crystal  functional  remark  adatom hop rate per path along the easy diffusion direction at 25 °C [s⁻¹]  adatom hop rate per path along the easy diffusion direction at 100 °C [s⁻¹]  adatom hop rate per path along the easy diffusion direction at 250 °C [s⁻¹]  adatom hop rate per path along the easy diffusion direction at 400 °C [s⁻¹]
a single Pt adatom on Mo(110)  transition-state theory on PBEsol with r2SCAN+rVV10's prefactor  the same calculation in r2SCAN+rVV10 missed its lab check on barriers  120  12000  2.3e+06  4.1e+07